Computed values

ordered Hf₀.₅Zr₀.₅O₂ (space group #65), Cr interstitial by r2SCAN → nearest-neighbour Cr–O distance, charge state +5 1.69 angstrom, nearest-neighbour Cr–O distance, charge state +4 1.83 angstrom, nearest-neighbour Cr–O distance, charge state 0 2.03 angstrom